We ran r2SCAN on CaLaO₄B (Pnma, #62) (at 300 kelvin) and found that its median relaxation time τ of the heat carriers in the direction of maximum thermal conductivity is 2.2 ps.
We ran r2SCAN with spin–orbit coupling on RuFeNb₆ (I4/mmm, #139) and found that its magneto-crystalline anisotropy energy density K_MCA is -0.052 MJ/m³ and its E_MAE is -0.043 meV per magnetic atom.
When PdSr₃Ba (Pmn2₁, #31) is calculated with r2SCAN+rVV10, the magnitude of the Pd quadrupole coupling constant is 53.1 MHz and the highest nuclear quadrupole resonance frequency of palladium is 15.4 MHz.
We ran r2SCAN with HSE06 band edges on interstitial H in MgCd3O4 (Pmmm) and found that its ε(0/+) − E_v is 1.28 eV.
We ran HSE06 with spin–orbit coupling on p-type conduction in HgAg₂GeSe₂S₂ (Fmm2, #42) and found that its Seebeck coefficient at room temperature and a carrier concentration of 1e+18 cm⁻³ is 535 uV/K, its Seebeck coefficient at room temperature and a carrier concentration of 1e+19 cm⁻³ is 343 uV/K, its Seebeck coefficient at room temperature and a carrier concentration of 1e+20 cm⁻³ is 187 uV/K and its Seebeck coefficient at room temperature and a carrier concentration of 1e+21 cm⁻³ is 75 uV/K.
We ran GW (G0W0 from r2SCAN) on CuC₂N₃ (Cmcm, #63) and found that its calculated band-gap energy is 4.10 eV.
We ran r2SCAN on Mg2CoIr5B2 (P4/mbm) and found that its η of the EFG at B is 0.01.
When Ba3Ir4Sn4 (I-43m) is calculated with r2SCAN, the magnitude of the Ir quadrupole coupling constant is 39.4 MHz and the highest nuclear quadrupole resonance frequency of iridium is 19.7 MHz.
We ran r2SCAN with spin–orbit coupling on MoGaF₆ (R3̄, #148) and found that its magneto-crystalline anisotropy energy density K_MCA is -0.24 MJ/m³ and its E_MAE is -0.15 meV per magnetic atom.
We ran r2SCAN+rVV10 on ordered Hg₀.₇₅Cd₀.₂₅Te (P4̄3m, #215) and found that its V_zz at the Hg nucleus is 0.29 ×10²¹ V/m², its η of the EFG at Hg is 0.00, its magnitude of the Hg quadrupole coupling constant is 2.75 MHz and its highest nuclear quadrupole resonance frequency of mercury is 1.37 MHz.
We ran r2SCAN on In₃La₉N₂ (P3̄m1, #164) and found that its V_zz at the N nucleus is 0.00 ×10²¹ V/m².
We ran r2SCAN on the Mössbauer hyperfine parameters of 193Ir in IrRh₂Sc₃ (P3̄m1, #164) and found that its QS(Ir) is 0.07 mm/s, its V_zz at the Ir nucleus is 0.48 ×10²¹ V/m² and its η of the EFG at Ir is 0.00.